First-principles data

Compound; Space group; System; Method; Remark; Result
RhAl (rhodium aluminide); No. 221; palladium impurity atoms dissolved, chemical potentials bounded by the elemental phases or spontaneous vacancy formation, competing compounds not considered; optB86b-vdW on r2SCAN geometries; "the same calculation in r2SCAN missed its lab check; this route is in doubt"; "equilibrium activation energy of diffusion by Rh vacancies, from its most stable site (Rh-rich) 5.76 eV; equilibrium activation energy of diffusion by Rh vacancies, from its most stable site (Al-rich) 3.17 eV"
RhSi; Pnma; dissolved Cr, rich limits set by the pure elements or spontaneous vacancies, ignoring other compounds; DFT-r2SCAN; "this method missed its lab check; this route is in doubt"; "equilibrium activation energy of diffusion by Rh vacancies, from its most stable site (Rh-rich) 6.32 eV; equilibrium activation energy of diffusion by Rh vacancies, from its most stable site (Si-rich) 4.15 eV"